DFT results

formula; theory; remark; result
GaAs(100)–Hf3Rh5 interface; DFT (r2SCAN); -; specific interfacial energy 0.88 J/m²
aragonite-type LaBO3(101) deposited on monoclinic ScNbO4(010); r2SCAN+rVV10; -; "work of separation per unit area 1.18 J/m²; d_min (film–substrate) 2.10 Å; interface dipole potential step ΔV -0.79 eV"
antiperovskite Ti3InN(100) deposited on tetragonal HgCdTe2(001) [zincblende (100)]; r2SCAN+rVV10; this method failed a lab check: work of separation; work of separation per unit area 1.87 J/m²
In0.8125Ga0.1875P/In0.1875Al0.0625Ga0.75As on GaAs(001); HSE06 + SOC; -; "conduction-band offset (In0.1875Al0.0625Ga0.75As minus In0.8125Ga0.1875P) -0.051 eV; valence-band offset (In0.8125Ga0.1875P minus In0.1875Al0.0625Ga0.75As) -0.392 eV; computed bandgap of In0.8125Ga0.1875P 1.564 eV; computed bandgap of In0.1875Al0.0625Ga0.75As 1.122 eV"
orthorhombic GeS(100)/hexagonal BN(0001); r2SCAN+rVV10 with HSE06 band edges; -; "valence-band offset (GeS minus BN) 1.71 eV; conduction-band offset (GeS minus BN) -2.12 eV"
PtTe2/ML PdS2 junction; r2SCAN+rVV10 with HSE06 band edges; this method failed a lab check: a barrier's change between two contacts, against spectra; "n-type Schottky barrier height 0.488 eV; p-type Schottky barrier height 1.749 eV"
a-Be0.6Ga0.4O1.2 on top of 4H-SiC; r2SCAN with hybrid band edges; a learned potential made the glass; valence-band offset (4H-SiC minus Be0.6Ga0.4O1.2) 2.822 eV
crystalline Mo3Tc/a-ZrO2, with 7 interfacial O atoms per nm²; r2SCAN with HSE06 band edges; "a learned potential made the glass; doubtful"; p-type Schottky barrier height 3.497 eV